* Li4Pd2GaAl (P-6m2): PET-OMat-S (machine-learned potential) compression modulus 48 GPa
* Co3CuAl4 (P3m1, trigonal), on the lattice of Co3CuIn4: optB86b-vdW theoretical band gap 0.00 eV
* RuAl4Ni5 (P3m1, trigonal), on the lattice of RuCo4Ni5: r2SCAN N(E) within ~0.2 eV of EF 0.855 states/eV per atom, spin polarization near EF -41.11 %, maximum local spin moment 0.727 Bohr magnetons
* Sc2MnPt9 (I4/mmm, tetragonal): PBEsol+DMFT (remark: not the ground state) theoretical band gap 0.00 eV